compound, symmetry, case, method, remark, on-site force constant of Er (softest direction) [eV/Å²], on-site force constant of Er (intermediate direction) [eV/Å²], on-site force constant of Er (stiffest direction) [eV/Å²]
diamond-cubic Ge, Fd-3m, "Er on Ge's site, charge +1, Er relaxed off the site", r²SCAN, "rough, as its electronic state depends on the k-points; sensitive to a small gap between the defect's levels; its structure depends on the supercell's size", 4.3, 6.6, 14.2